Computed values

gaseous Pt(OH), name: hydroxoplatinum
functional: G0W0@ωB97X-D3(BJ)//ωB97X-D3(BJ)
remark: not checked against measurements
ionization energy of occupied level 7, counted from the highest, degenerate levels grouped: 13.2 eV
ionization energy of occupied level 8, counted from the highest, degenerate levels grouped: 13.5 eV
ionization energy of occupied level 9, counted from the highest, degenerate levels grouped: 16.6 eV
ionization energy of occupied level 10, counted from the highest, degenerate levels grouped: 30.4 eV

gas-phase dissociation Mo(CO)4(py) → Mo(CO)3(py) + CO, py: pyridine
functional: ωB97M-V//ωB97X-D3(BJ)
remark: not checked against measurements
bond cleavage energy at 0 K: 1.44 eV

(101) surface of α-cristobalite SiO2 with 4.9 Q³ silanols per nm², reaction O-AlH2(NMe3)* + NH3 → O-AlH(NH2)(NMe3)* + H2 (co-reactant's ligand exchange; following O-H* + AlH3(NMe3) → O-AlH2(NMe3)* + H2; the grafted Al is bonded to one O of the surface), 1.63 nm² surface cell
functional: transition-state theory on rev-vdW-DF2//r²SCAN+rVV10
remark: r2SCAN+rVV10 missed its lab check on barriers; a barrierless path may exist
log10(k/s⁻¹) from the adsorbed state at 300 °C: 8.3
log10(k/s⁻¹) from the adsorbed state at 400 °C: 8.9

clean wurtzite ZnO(10-10), surface Zn atom (bonded to 2 O, and to 2 F of the adsorbate; 0.1 Å below the adsorbate-free surface's top heavy atom) beside reacted MoF6 (split into F5MoO (with O from the slab, on Zn) and F (on Zn)), at a coverage of 0.75/nm²
functional: PBEsol ΔSCF on r²SCAN+rVV10 geometries
remark: its lab check passed, but had no case like this; its calibration, in a metal, may not carry over; other products may be lower
EB(Zn 2p3/2) (adsorbate-free surface E_vac = 0, calibrated to one experimental line): 1026.90 eV

zinc and titanium co-doped AlN, hexagonal BN-like polymorph with planarity enforced, 8.33% and 8.33% of cation sites respectively, in-plane lattice fixed to that of wurtzite (0001) at +3% biaxial strain, one Al40Zn4Ti4N48 special quasirandom structure
functional: r²SCAN+rVV10
remark: the same calculation in HSE06 missed its lab check
calculated bandgap energy (counting any defect levels): 1.48 eV

HNMe2 adsorbed on bare tetragonal W2N(001), of the β-Mo2N type, molecularly adsorbed at 0.68 per nm²
functional: vdW-DF2
remark: the surface is metastable, as it has a lower form
shortest bond from adsorbate N to surface W: 2.37 Å

monoclinic ZrO2, nearest-neighbor Cl(O)–Sr(Zr) pair, charge -2, spin 1/2, on the O site with 3 Zr at a mean 2.09 Å, about C1 symmetry, nucleus: Zr with 7 O at 2.05 to 2.27 Å, 5.57 Å from the atom with the most spin
functional: DD-PBE0 on HSE06 geometries
Voronoi spin population of the atom: 0.004 electrons

4H-SiC, point defect N(i), 4H polytype, charge state -1
functional: PBEsol
remark: from a small supercell, whose images affect the defect strongly
distance between N and its nearest C neighbour: 1.44 Å
k_stretch(N–C) for the nearest C: 26.0 eV/Å²
distance between N and its nearest Si neighbour: 1.65 Å
k_stretch(N–Si) for the nearest Si: 28.6 eV/Å²
distance between N and its 2nd closest neighboring Si atom: 1.94 Å
N–Si stretching force constant for the 2nd nearest Si atom: 1.1 eV/Å²

zinc-blende ZnSe [F-43m], H on Se's site, charge +1, H relaxed off the site, no free-carrier scattering
functional: r²SCAN + T-matrix and Boltzmann transport
remark: this method missed its lab check on dopants that give free carriers; the defect's scattering is probably a little low
defect concentration nd that lowers κL by 10% at 300 K: 9.1e+18 per cm³
defect concentration nd that lowers κL by 50% at 300 K: 1.3e+20 per cm³

amorphous HfO2 slab, bare before O was replaced by 2 Br at 0.8 per nm², recoil ejection of Hf from the surface, Hf launched straight out along the surface normal, E_recoil = 19.2 eV, 5×Hf-O + 1×Hf-Br bonds, 1.65 Å under the highest atom, A = 1.19 nm², T = 0 K, one run
functional: r²SCAN molecular dynamics
remark: a learned potential made the glass
polar emission angle of HfBrO2 on clearing the surface: 18 °
surface-parallel component of the HfBrO2 translational energy at escape: 0.23 eV
rotation-vibration kinetic energy of the HfBrO2 fragment as it breaks free of the surface: 0.95 eV
kinetic energy in the slab upon escape of the HfBrO2 species: 1.29 eV
max. displacement in the slab as the HfBrO2 group gets clear: 0.87 Å

amorphous In-Ga-O with In:Ga = 3:1, O atom (bonded to 3 In and 1 Ga; 3.79 Å from the defect) at an O vacancy with one H 2.3 Å away (charge -1; as H on metal; the missing O was bonded to 3 In; the metals nearest to the vacant site are In at 1.3 Å, In at 2.0 Å, In at 2.5 Å, In at 3.7 Å and In at 3.8 Å)
functional: HSE06 on r²SCAN geometries
remark: such values missed their lab check; a learned potential made the glass; the structure isn't a minimum in HSE06; it may ionize in a larger cell; metals trap two of the electrons, and in HSE06 such forms are almost never as stable as charge +1
¹⁷O C_Q: 2.85 MHz

thermal ALD of Ru on Ru(10-15) from Ru(chd)(CO)3, then NH3, doses: 10 Pa for 2 s then 100 Pa for 10 s, with 5 s purges, chd: 1,3-cyclohexadiene
functional: a mean-field microkinetic model on r²SCAN+rVV10//rev-vdW-DF2 (worse than guessing on published processes)
remark: this model missed its lab check; every site acts as a step edge in the model; the precursor already loosens a ligand as it lands; the model has no sink for the precursor's carbon, so any that stays limits growth; no growth of Ru, with solid C favoured; that may be false, as this functional puts deposition too far uphill
net growth per cycle (GPC) of Ru at 200 °C: 0.11 atoms/nm²

vacuum-separated HfO2 (001) slab containing 6 cation planes and constructed from the non-centrosymmetric orthorhombic structure (space group Pca2_1), P ∥ c, 1×2 lateral cell, 2 OH⁻ on the positive end and 2 H⁺ on the negative end, 1 Hf replaced by Y with 1 H_i per 52 Å² cell, dopants in cation layer 1 counted from the negative face
functional: r²SCAN+rVV10
remark: this method missed its lab check; includes a rearrangement of a face with the dopants in the middle
yttrium segregation energy with respect to the slab center (negative values favor segregation): -1.628 eV per Y

zircon (ZrSiO4), nearest-neighbor La(Zr)–Y(Zr) pair, charge 0, spin 1, about C1 symmetry, nucleus: La with 8 O at 2.30 to 2.48 Å, part of the defect, 4.85 Å from the atom with the most spin
functional: HSE06
remark: the defect's images may have set the spin's place; the isotropic part lacks core polarization
A_iso(¹³⁹La): 22.8 MHz
lanthanum-139 axial hyperfine parameter b (with A∥ = a + 2b): 14.1 MHz

amorphous In-Zn-O with In:Zn = 1:1, In atom (bonded to 6 O at 2.12 to 2.27 Å), quenched structure 6, no defects
functional: HSE06 on r²SCAN geometries
remark: such values missed their lab check, which had only other elements; a learned potential made the glass
¹¹⁵In quadrupolar coupling constant C_Q: 104 MHz

Ti2N [No. 136], Cl bound to the Ti vacancy, Cl coordinated by 5 Ti and 4 N, vacancy formation energy included, Cl from HCl releasing H2, removed Ti referenced to elemental Ti
functional: r2SCAN
remark: not checked against measurements
dissolution energy neglecting zero-point vibrations: 3.84 eV
E_sol (with ZPE): 3.85 eV

β-Si3N4(0001) with 6.0 OH and 6.0 NH per nm², O atom (bonded to C and Al; accepting 2 H bonds from O) of intact adsorbed AlMe2(OiPr), coverage 0.67 per nm²
functional: r²SCAN on r²SCAN+rVV10 geometries
remark: the surface is metastable, as it has a lower form
ground-state Bader charge of O: -1.34 e
Bader charge on core-ionised O, counting the hole's positive charge: -0.79 e
change in adsorbate Bader electron population from the ground state to the core-hole state (overestimates electron transfer): 0.13

gaseous La(NMe2)3, name: tris(dimethylamido)lanthanum
functional: ωB97M-V//ωB97X-D3(BJ)
energy change of the cation on relaxation from the neutral geometry: -0.65 eV
anion relaxation energy (E_relaxed − E_neutral geometry): -0.10 eV

pristine AlN(10-10), ordered monolayer of the phosphonic acid C2H7O3P (R-PO(OH)2 → RPO3H* + H*, R = ethyl, H* on a surface anion), grafting density 3.24 molecules/nm², 1 per simulation cell
functional: BEEF-vdW on rev-vdW-DF2 geometries
remark: not checked against measurements; protons moved, so the layer isn't quite the equation's product
ΔE_rxn per molecule (vs uncoated surface + gas, negative if favourable): -6.37 eV

Si0.5Ge0.5(100)-(2×1), with one F on each dimer atom, etch step F(g) → F (on its neighbour Si), with none of the surface's bonds parted (the first reaction of F• near the Ge-Si back bond of (*Ge)(*Si)GeF2; once the site has reacted with 1 F2), near the site: one Si atom starts bonded to Si at 2.34, Si at 2.36, Si at 2.38, Ge at 2.40 Å, 1.22 nm² cell
functional: r²SCAN+rVV10
remark: not checked against measurements; its electronic state is in doubt; one random arrangement of the alloy
energy change from the separated reactants to the product: -3.10 eV

clean Cu(100), Cl atom (bonded to 4 Cu of the surface) of reacted SiCl4 (split into Cl3Si (on Cu) and Cl (on Cu)), at a coverage of 0.99/nm²
functional: PBEsol ΔSCF on r²SCAN+rVV10 geometries
remark: not checked against measurements; other products may be lower
Cl 2p3/2 binding energy shift relative to Cl bonded to Si in gas-phase SiCl4 (work function of the adsorbate-free surface added): -3.28 eV

electrically neutral 180° domain boundary in a monolayer of GeS in the SnS structure type, at +2% strain along the armchair axis with the other axis held, started on a row with an upper metal, two walls per 10 cells
functional: PBEsol
remark: not checked against measurements; the wall may be at a saddle, and functionals differ widely
DW energy EDW (negative if the striped state is preferred): 78.43 meV/Å
DW width, steepest-gradient estimate between rows: 5.7 Å
polar displacement ratio u_max/u0 (peak between walls over uniform layer): 0.99

surface reaction SiH4* → SiH3* + H* over Si-terminated CoSi2(111) with a preadsorbed cyclopentadienyl density of 2.7 per nm², 1.49 nm² surface supercell
functional: r²SCAN+rVV10//rev-vdW-DF2
remark: the same calculation in rev-vdW-DF2 missed its lab check on clean surfaces' barriers; the barrier may be too high, as the path starts above the reactants' lowest state; the layer rearranges into a higher form than its reference, and a lower one may exist; the search may have missed a lower arrangement of the layer; the saddle is mainly another motion than the bond's breaking
activation barrier relative to the adsorbed reactant: 0.91 eV
Ea of the reverse step, with the products adsorbed apart as the reference: 1.70 eV
apparent activation energy relative to the gas-phase reactant: 0.67 eV

Mn_5 on unpassivated Si(100) p(2×2) (buckled-dimer reconstruction), unreacted on the surface
functional: PBEsol
remark: the same calculation in r2SCAN+rVV10 missed its lab check; an atom lies within the surface; may include a change of the surface itself; the flat form isn't level
ΔE(upright or heaped − flat-lying): 0.11 eV

amorphous In-Ga-Zn-O (In:Ga:Zn = 2:1:3), O atom (bonded to 1 In and 3 Zn; 2.45 Å from the defect) at an O vacancy with one H 3.7 Å away (charge +1; as H on metal; the missing O was bonded to 3 In and 2 Zn; the metals nearest to the vacant site are Zn at 2.2 Å, In at 2.2 Å, In at 2.3 Å, In at 2.5 Å and Zn at 2.5 Å)
functional: r2SCAN
remark: such values missed their lab check; a learned potential made the glass
¹⁷O C_Q: -1.94 MHz
asymmetry parameter η of the electric field gradient tensor: 0.63

bare InAs(110), reaction AsH2C(CH3)3(g) → AsHC(CH3)3* + H* (dissociative adsorption; AsHC(CH3)3 goes to the In atom and H to the As atom) at two bonded surface atoms (bare In and bare As), surface cell area 1.57 nm²
functional: transition-state theory on ωB97M-V//r²SCAN+rVV10
remark: r2SCAN+rVV10 missed its lab check on barriers
log10(k/s⁻¹) from the adsorbed state at 400 °C: 1.4
log10(k/s⁻¹) from the adsorbed state at 550 °C: 3.5
log10(k/s⁻¹) from the adsorbed state at 700 °C: 5.0

rock salt Al0.67Sc0.33N with Si on 4.17% of the cation sites and C on 4.17% of the anion sites, stress-free, one quasi-random Al30Sc16Si2C2N46 cell
functional: r²SCAN+rVV10
average Bader charge per Al atom: 2.52 e
average Bader charge per Sc atom: 1.88 e
average Bader charge per Si atom: 2.99 e
average Bader charge per N atom: -2.31 e
average Bader charge per C atom: -2.78 e

the reaction SiIOCH(CH3)2* → CH3CH(CH3)O* + SiI* on C54-TiSi2(131)
functional: non-spin-polarized r²SCAN+rVV10//rev-vdW-DF2
remark: the same calculation in rev-vdW-DF2 missed its lab check; these minima needn't be the lowest
forward barrier height from the neighbouring reactant-side minimum to the transition state: 0.464 eV
activation energy for the back reaction from the local minimum just after the saddle point: 0.198 eV

a 4-atom Sn cluster on Rh(111), unreacted with the surface
functional: RPBE
remark: the same calculation in r2SCAN+rVV10 missed its lab check; the program warned about an electronic state
ΔE(upright or heaped − flat-lying): 1.62 eV

near-interface oxygen interstitial in SiO2/4H-SiC(11-20), 0.8 Å from interface 1 in a-SiO2, bonded to 2 Si for q = +1 and to 2 Si for q = -2
functional: TASK
remark: one site in one model; its rebonding leaves an atom further out short of a bond; the defect moves or rebonds away from this site; not converged with the cell's size; its depth differs with its charge; the same calculation in HSE06 missed its lab check
ε(-1/-2) − E_VBM, 4H-SiC: 1.22 eV

amorphous In-Ga-O with In:Ga = 1:5, O atom (bonded to 2 Ga; 3.89 Å from the defect) at interstitial H (charge +1; as a hydroxyl; nearest metals Ga at 2.4 Å, Ga at 2.5 Å, Ga at 2.6 Å, In at 2.8 Å and Ga at 2.8 Å)
functional: r2SCAN
remark: such values missed their lab check; a learned potential made the glass
¹⁷O C_Q: 4.50 MHz
asymmetry parameter η of the electric field gradient tensor: 0.81

Ta(CH3)(OH)2Cl2 + H2O → Ta(OH)3Cl2 + CH4 TS (protolysis, gas phase), on the singlet potential energy surface
functional: ωB97X-D3(BJ)
abs(ν_imag): 1321 cm^-1
tantalum–hydrogen interatomic distance for the additional bond joining the reactants: 2.05 Å
Ta-H Mayer bond order (extra bond between the reactants): 0.13
Hirshfeld charge of the first reactant fragment: 0.01 e